First-principles data

Calculations on Si migration by the vacancy mechanism in W (Im-3m) (on W's site, paired with a vacancy of W) with DFT-r2SCAN (remark: this method missed its lab check on differences between solutes) yield an activation energy of diffusion with equilibrium vacancies of 5.23 eV and an activation energy for diffusion with a frozen-in vacancy concentration of 1.62 eV.
With optB86b-vdW on r2SCAN geometries, we obtain for Cu diffusion via vacancies in CMo₂ (Pbcn) (on Mo's site, paired with a vacancy of Mo, axes a < c < b, rich limits set by the pure elements or spontaneous vacancies, ignoring other compounds) (remark: the same calculation in r2SCAN missed its lab check; diffusion in real samples may be far faster) an E_a for diffusion, equilibrium c_v, Mo-rich of 5.26 eV and an E_a for diffusion, equilibrium c_v, C-rich of 4.98 eV.
Calculations on Si diffusion via vacancies in Mo (Im3̄m) (on Mo's site, paired with a vacancy of Mo) with optB86b-vdW on r2SCAN geometries (remark: the same calculation in r2SCAN missed its lab check on differences between solutes) yield an activation energy of diffusion with equilibrium vacancies of 4.00 eV and an activation energy for diffusion with a frozen-in vacancy concentration of 1.10 eV.
Calculations on Co diffusion via vacancies in HfN (Fm3̄m) (on Hf's site, paired with a vacancy of Hf, rich limits set by the pure elements or spontaneous vacancies, ignoring other compounds) with PBEsol on r2SCAN geometries (remark: the same calculation in r2SCAN missed its lab check; diffusion in real samples may be far faster) yield an E_a for diffusion, equilibrium c_v, Hf-rich of 4.91 eV and an E_a for diffusion, equilibrium c_v, N-rich of 3.01 eV.